Calculated properties

BaLuTe2 (space group P4/mmm), on the lattice of BaLaTe2
functional: r²SCAN
resistivity times mean free path, ρλ (in the basal plane): 20.95 10⁻¹⁶ Ω m²
resistivity times mean free path, ρλ (along c): 23.43 10⁻¹⁶ Ω m²

LaCuIn (space group P6_3/mmc)
functional: GGA-PBEsol
resistivity times mean free path, ρλ (in the basal plane): 15.96 10⁻¹⁶ Ω m²
resistivity times mean free path, ρλ (along c): 7.386 10⁻¹⁶ Ω m²
Poisson's ratio (Hill average): 0.304
longitudinal speed of sound in a polycrystal: 3.472 km/s
transverse speed of sound in a polycrystal: 1.844 km/s
elastic Debye temperature: 215.5 K

RhAuSn2 (space group P-3m1), on the lattice of NiAuSn2
functional: GGA-PBEsol
resistivity times mean free path, ρλ (in the basal plane): 7.859 10⁻¹⁶ Ω m²
resistivity times mean free path, ρλ (along c): 17.15 10⁻¹⁶ Ω m²

SrGa2 (space group P6/mmm), on the lattice of LaGa2
functional: GGA-PBEsol
resistivity times mean free path, ρλ (in the basal plane): 17.39 10⁻¹⁶ Ω m²
resistivity times mean free path, ρλ (along c): 17.44 10⁻¹⁶ Ω m²

Sc3Zr (space group P-6m2)
functional: r²SCAN
resistivity times mean free path, ρλ (in the basal plane): 13.77 10⁻¹⁶ Ω m²
resistivity times mean free path, ρλ (along c): 6.739 10⁻¹⁶ Ω m²

3C-silver, -1.5% biaxial strain in the (111) plane
functional: r²SCAN
resistivity times mean free path, ρλ (in the basal plane): 8.361 10⁻¹⁶ Ω m²
resistivity times mean free path, ρλ (along c): 8.600 10⁻¹⁶ Ω m²
mean in-plane stress, positive in tension: -3.127 GPa

Ba2SrZn (space group P4/mmm)
functional: r²SCAN
resistivity times mean free path, ρλ (in the basal plane): 20.49 10⁻¹⁶ Ω m²
resistivity times mean free path, ρλ (along c): 21.16 10⁻¹⁶ Ω m²

Ba2Ag (space group P-3m1)
functional: WC
resistivity times mean free path, ρλ (in the basal plane): 25.59 10⁻¹⁶ Ω m²
resistivity times mean free path, ρλ (along c): 19.80 10⁻¹⁶ Ω m²

Ta4AlGe (space group I422)
functional: GGA-PBEsol
resistivity times mean free path, ρλ (in the basal plane): 21.33 10⁻¹⁶ Ω m²
resistivity times mean free path, ρλ (along c): 8.740 10⁻¹⁶ Ω m²
Poisson's ratio (Hill average): 0.267
longitudinal speed of sound in a polycrystal: 5.075 km/s
transverse speed of sound in a polycrystal: 2.863 km/s
elastic Debye temperature: 371.7 K

fluorite-type CoSi2 (space group Fm-3m), +2% biaxial strain in the (111) plane
functional: r²SCAN
resistivity times mean free path, ρλ (in the basal plane): 9.636 10⁻¹⁶ Ω m²
resistivity times mean free path, ρλ (along c): 9.280 10⁻¹⁶ Ω m²
energy relative to the unstrained cell: 11.42 meV/atom
mean in-plane stress, positive in tension: 7.078 GPa

ZrZn2Ga (space group I4/mmm)
functional: r²SCAN
resistivity times mean free path, ρλ (in the basal plane): 11.31 10⁻¹⁶ Ω m²
resistivity times mean free path, ρλ (along c): 8.108 10⁻¹⁶ Ω m²

Nb2In (space group I4/mmm)
functional: GGA-PBEsol
resistivity times mean free path, ρλ (in the basal plane): 9.272 10⁻¹⁶ Ω m²
resistivity times mean free path, ρλ (along c): 33.24 10⁻¹⁶ Ω m²
Poisson's ratio (Hill average): 0.299
longitudinal speed of sound in a polycrystal: 5.154 km/s
transverse speed of sound in a polycrystal: 2.759 km/s
elastic Debye temperature: 344.8 K

AlZrZn2 (space group P4/mmm)
functional: r²SCAN
resistivity times mean free path, ρλ (in the basal plane): 8.435 10⁻¹⁶ Ω m²
resistivity times mean free path, ρλ (along c): 21.11 10⁻¹⁶ Ω m²

NiGe (space group P4/nmm)
functional: GGA-PBEsol
resistivity times mean free path, ρλ (in the basal plane): 13.43 10⁻¹⁶ Ω m²
resistivity times mean free path, ρλ (along c): 10.74 10⁻¹⁶ Ω m²

LaZnSbN (space group R3m), on the lattice of LaZnAsN
functional: r²SCAN
resistivity times mean free path, ρλ (in the basal plane): 14.66 10⁻¹⁶ Ω m²
resistivity times mean free path, ρλ (along c): 39.57 10⁻¹⁶ Ω m²

9R copper
functional: GGA-PBEsol
resistivity times mean free path, ρλ (in the basal plane): 6.668 10⁻¹⁶ Ω m²
resistivity times mean free path, ρλ (along c): 7.076 10⁻¹⁶ Ω m²
energy relative to the fcc structure: 3.65 meV/atom

HfNbC (space group R3m)
functional: r²SCAN
resistivity times mean free path, ρλ (in the basal plane): 12.48 10⁻¹⁶ Ω m²
resistivity times mean free path, ρλ (along c): 8.375 10⁻¹⁶ Ω m²

Al2LaPtGa (space group I4mm)
functional: GGA-PBEsol
resistivity times mean free path, ρλ (in the basal plane): 13.42 10⁻¹⁶ Ω m²
resistivity times mean free path, ρλ (along c): 21.31 10⁻¹⁶ Ω m²
Poisson's ratio (Hill average): 0.289
longitudinal speed of sound in a polycrystal: 4.641 km/s
transverse speed of sound in a polycrystal: 2.528 km/s
elastic Debye temperature: 310.9 K

Pt (platinum) (space group Fm-3m), +2.25% biaxial strain in the (111) plane
functional: optB86b-vdW
resistivity times mean free path, ρλ (in the basal plane): 4.074 10⁻¹⁶ Ω m²
resistivity times mean free path, ρλ (along c): 3.159 10⁻¹⁶ Ω m²
energy relative to the unstrained cell: 13.47 meV/atom
mean in-plane stress, positive in tension: 6.240 GPa

Si3C (space group P3m1), at 5 GPa
functional: GAM
resistivity times mean free path, ρλ (in the basal plane): 21.99 10⁻¹⁶ Ω m²
resistivity times mean free path, ρλ (along c): 40.41 10⁻¹⁶ Ω m²

BaAl2AgSi (space group I4mm)
functional: GGA-PBEsol
resistivity times mean free path, ρλ (in the basal plane): 18.75 10⁻¹⁶ Ω m²
resistivity times mean free path, ρλ (along c): 113.9 10⁻¹⁶ Ω m²
Poisson's ratio (Hill average): 0.252
longitudinal speed of sound in a polycrystal: 4.878 km/s
transverse speed of sound in a polycrystal: 2.808 km/s
elastic Debye temperature: 334.0 K

Ni2CuIn (space group I-4m2)
functional: r²SCAN
resistivity times mean free path, ρλ (in the basal plane): 10.00 10⁻¹⁶ Ω m²
resistivity times mean free path, ρλ (along c): 6.750 10⁻¹⁶ Ω m²

Hf4CoP (space group I422)
functional: GGA-PBEsol
resistivity times mean free path, ρλ (in the basal plane): 19.08 10⁻¹⁶ Ω m²
resistivity times mean free path, ρλ (along c): 15.58 10⁻¹⁶ Ω m²
Poisson's ratio (Hill average): 0.334
longitudinal speed of sound in a polycrystal: 4.175 km/s
transverse speed of sound in a polycrystal: 2.085 km/s
elastic Debye temperature: 269.8 K

Hf2InS (space group R3m)
functional: r²SCAN
resistivity times mean free path, ρλ (in the basal plane): 16.22 10⁻¹⁶ Ω m²
resistivity times mean free path, ρλ (along c): 45.01 10⁻¹⁶ Ω m²

SrPt2Zn3 (space group P6/mmm)
functional: GGA-PBEsol
resistivity times mean free path, ρλ (in the basal plane): 14.96 10⁻¹⁶ Ω m²
resistivity times mean free path, ρλ (along c): 6.987 10⁻¹⁶ Ω m²
Poisson's ratio (Hill average): 0.317
longitudinal speed of sound in a polycrystal: 4.013 km/s
transverse speed of sound in a polycrystal: 2.077 km/s
elastic Debye temperature: 264.4 K

body-centered cubic vanadium, +1.5% uniaxial strain along [111], other dimensions held
functional: LDA
resistivity times mean free path, ρλ (in the basal plane): 3.460 10⁻¹⁶ Ω m²
resistivity times mean free path, ρλ (along c): 3.403 10⁻¹⁶ Ω m²

NiRu2 (space group P-3m1), on the lattice of NiCu2
functional: GGA-PBEsol
resistivity times mean free path, ρλ (in the basal plane): 3.546 10⁻¹⁶ Ω m²
resistivity times mean free path, ρλ (along c): 4.524 10⁻¹⁶ Ω m²

MgCaPt2Al2 (space group P-3m1)
functional: GGA-PBEsol
resistivity times mean free path, ρλ (in the basal plane): 10.35 10⁻¹⁶ Ω m²
resistivity times mean free path, ρλ (along c): 14.93 10⁻¹⁶ Ω m²
Poisson's ratio (Hill average): 0.293
longitudinal speed of sound in a polycrystal: 4.136 km/s
transverse speed of sound in a polycrystal: 2.239 km/s
elastic Debye temperature: 281.0 K

Hf2GaC (space group R-3m)
functional: r²SCAN
resistivity times mean free path, ρλ (in the basal plane): 13.04 10⁻¹⁶ Ω m²
resistivity times mean free path, ρλ (along c): 40.82 10⁻¹⁶ Ω m²
energy relative to the P63/mmc structure: 20.17 meV/atom